When CrPt9Ag2 in P4/mmm is calculated with MACE-MPA-0 (machine-learned potential), the isotropic shear modulus μ (Hill approximation) is 67.64 GPa, the Hill Young's modulus EH is 182.7 GPa, the elastic stiffness constant C11 is 264.2 GPa, the elastic stiffness constant C12 is 173.3 GPa, the elastic stiffness constant C13 is 172.2 GPa and the elastic stiffness constant C33 is 267.5 GPa.
We ran PET-OMat-S (machine-learned potential) on NbVB2 in P-1 and found that its isotropic shear modulus μ (Hill approximation) is 195.3 GPa, its Hill Young's modulus EH is 466.9 GPa, its frequency of the highest optical mode at Γ in the computed cell is 810.8 cm^-1, its energy relative to the ordered Amm2 structure is 14.80 meV atom⁻¹, its ν_VRH is 0.196 and its polycrystalline longitudinal elastic wave velocity vl is 8.859 km s⁻¹.
When C6Br6 in P2_1/c (on the lattice of C6Cl6) is calculated with PET-MAD-S 1.6+D3(BJ) (machine-learned potential), the isotropic shear modulus μ (Hill approximation) is 14.90 GPa, the Hill Young's modulus EH is 39.16 GPa and the ν_VRH is 0.314.
We ran PET-OMat-S (machine-learned potential) on CrRu3 in Pm-3m and found that its isotropic shear modulus μ (Hill approximation) is 131.1 GPa, its Hill Young's modulus EH is 336.5 GPa, its elastic stiffness constant C11 is 359.2 GPa, its elastic stiffness constant C12 is 209.1 GPa, its elastic stiffness constant C44 is 190.3 GPa and its ν_VRH is 0.284.
When Lu4Pd5In in P4/mmm (on the lattice of Sc4Pd5In) is calculated with SevenNet-l3i5 (machine-learned potential), the isotropic shear modulus μ (Hill approximation) is 24.98 GPa, the Hill Young's modulus EH is 71.09 GPa, the elastic stiffness constant C11 is 172.9 GPa, the elastic stiffness constant C12 is 145.1 GPa, the elastic stiffness constant C13 is 140.2 GPa and the elastic stiffness constant C33 is 181.2 GPa.
When Nb2Ga in I4/mmm is calculated with PET-MAD-S 1.6 (machine-learned potential), the isotropic shear modulus μ (Hill approximation) is 63.06 GPa, the Hill Young's modulus EH is 165.3 GPa, the elastic stiffness constant C11 is 207.2 GPa, the elastic stiffness constant C12 is 138.0 GPa, the elastic stiffness constant C13 is 92.93 GPa and the elastic stiffness constant C33 is 249.3 GPa.
When W2Ru7Pt in P3m1 is calculated with SevenNet-0 (machine-learned potential), the isotropic shear modulus μ (Hill approximation) is 37.49 GPa, the Hill Young's modulus EH is 107.8 GPa, the elastic stiffness constant C11 is 358.7 GPa, the elastic stiffness constant C12 is 293.1 GPa, the elastic stiffness constant C13 is 241.1 GPa and the elastic stiffness constant C33 is 365.4 GPa.
We ran rigid-ion Morse (force field) on Ca2SnO4 (calcium orthostannate) in I4/mmm (at 16 GPa) and found that its isotropic shear modulus μ (Hill approximation) is 74.84 GPa, its Hill Young's modulus EH is 199.9 GPa, its elastic stiffness constant C11 is 386.8 GPa, its elastic stiffness constant C12 is 97.48 GPa, its elastic stiffness constant C13 is 126.2 GPa and its elastic stiffness constant C33 is 353.0 GPa.